DFT results

MgCrIn5 (space group P4/mmm, No. 123); r²SCAN; resistivity times mean free path along worst axis 15.7 ×10⁻¹⁶ Ω m²; spin polarisation of current 3 %
AgNb2Se2S4 (space group C2/m, No. 12); r2SCAN+rVV10; resistivity times mean free path along worst axis 187 ×10⁻¹⁶ Ω m²
MgRhPd6 (space group P4/mmm, No. 123); r²SCAN; resistivity times mean free path along worst axis 17.0 ×10⁻¹⁶ Ω m²; spin polarisation of current 15 %
Sr3Ni3Ga8 (space group Immm, No. 71); r²SCAN; resistivity times mean free path along worst axis 33.5 ×10⁻¹⁶ Ω m²
Ti5Pd6Cu (space group Immm); r²SCAN; resistivity times mean free path along worst axis 23.4 ×10⁻¹⁶ Ω m²
Sc3Pd12In (space group P4/mmm, No. 123); r²SCAN; resistivity times mean free path along worst axis 19.3 ×10⁻¹⁶ Ω m²
CuCrRhSe4 (space group Imma); r²SCAN; resistivity times mean free path along worst axis 44.6 ×10⁻¹⁶ Ω m²; spin polarisation of current 9 %
Hf2Ir3Al9 (space group Cmcm); r²SCAN; resistivity times mean free path along worst axis 129 ×10⁻¹⁶ Ω m²
Sc5MgAl4 (space group P4/mmm, No. 123); r²SCAN; resistivity times mean free path along worst axis 43.5 ×10⁻¹⁶ Ω m²
Mg4In5Bi2 (space group P-1, No. 2); r²SCAN; resistivity times mean free path along worst axis 22.8 ×10⁻¹⁶ Ω m²
Mg3Au2Zn7 (space group R-3m); r²SCAN; resistivity times mean free path along worst axis 21.4 ×10⁻¹⁶ Ω m²
Co2Te3 (space group R-3c, No. 167); r²SCAN; resistivity times mean free path along worst axis 41.5 ×10⁻¹⁶ Ω m²; spin polarisation of current 92 %
NiPdAs (space group Pnma, No. 62); r²SCAN; resistivity times mean free path along worst axis 12.6 ×10⁻¹⁶ Ω m²
HfTiMnFe (space group P4mm, No. 99); r²SCAN; resistivity times mean free path along worst axis 9.84 ×10⁻¹⁶ Ω m²; spin polarisation of current 37 %
DyNiSb2 (space group P4/nmm, No. 129); r²SCAN; resistivity times mean free path along worst axis 36.1 ×10⁻¹⁶ Ω m²
RhPt2Ge3 (space group R-3c, No. 167); r²SCAN; resistivity times mean free path along worst axis 14.0 ×10⁻¹⁶ Ω m²
Pd8SiP2 (space group C2/m); r²SCAN; resistivity times mean free path along worst axis 21.3 ×10⁻¹⁶ Ω m²
Ta5Mo4Pt (space group P4/mmm, No. 123); r²SCAN; resistivity times mean free path along worst axis 17.8 ×10⁻¹⁶ Ω m²
Ba6Ag2Ga (space group Fmmm); r2SCAN+rVV10; resistivity times mean free path along worst axis 30.7 ×10⁻¹⁶ Ω m²; spin polarisation of current 2 %
WNi8Pt3 (space group Pm, No. 6); r²SCAN; resistivity times mean free path along worst axis 23.4 ×10⁻¹⁶ Ω m²; spin polarisation of current 32 %
SrAg3Ga (space group I4mm, No. 107); r²SCAN; resistivity times mean free path along worst axis 15.1 ×10⁻¹⁶ Ω m²
Au2Sb (space group C2/m, No. 12); r²SCAN; resistivity times mean free path along worst axis 17.9 ×10⁻¹⁶ Ω m²
La2ZrAu3Al4 (space group P-4m2, No. 115); r²SCAN; resistivity times mean free path along worst axis 73.9 ×10⁻¹⁶ Ω m²
YSc2Hf (space group C2/m); r²SCAN; resistivity times mean free path along worst axis 42.4 ×10⁻¹⁶ Ω m²